Computed values

When ordered PbTe₀.₇₅Se₀.₂₅ (space group Pm3̄m) is calculated with GFN1-xTB (tight binding) (remark: doubtful: the cell and its end members may not have kept one structure), the ΔE_mix vs. Fm3̄m PbTe and Fm3̄m PbSe is 26.61 meV atom⁻¹.
We ran GFN1-xTB (tight binding) on ordered PbTe₀.₅Se₀.₅ (space group P4/mmm) and found that its ΔE_mix vs. Fm3̄m PbTe and Fm3̄m PbSe is 39.52 meV atom⁻¹.